* TaNb2C3 [P2/m, monoclinic], Bi-for-Ta substitution, 1 in 4: PBEsol lattice constant a 5.530 angstrom, cell length b 3.195 angstrom, unit-cell edge length c 7.750 angstrom, doped-site bond distance d_avg, averaged over the 6 nearest neighbours 2.349 angstrom, lattice volume change on a per-atom basis 3.824 %
* CaMgTe2 [P3m1, trigonal]: AM05 (remark: doubtful) m_h* (harmonic average over directions) 1.179 m_e